r2SCAN+rVV10 gives LaGaSe3 [C2/m] a splitting of the top two valence bands of 0.09 eV. r2SCAN predicts that Na2Mg(PO4)F [Pbcn] has an EFG V_zz (Mg) of 0.35 ×10²¹ V/m², a η_Q(Mg) of 0.80, a Mg quadrupolar coupling magnitude of 1.68 MHz, a highest NQR transition frequency for Mg of 0.458 MHz, an EFG V_zz (P) of -1.65 ×10²¹ V/m² and a η_Q(P) of 0.40. r2SCAN+rVV10 predicts that tetragonal Cs3Mg2Br7 [I4/mmm] has a minimum Mg–Br interatomic distance of 2.64 Å and a minimum Cs–Br interatomic distance of 3.59 Å. r2SCAN gives cubic Ba12Pd6Au [Im-3] a d_NN(Pd–Pd) of 2.75 Å, a minimum Ba–Pd interatomic distance of 3.12 Å and a minimum Ba–Au interatomic distance of 4.13 Å.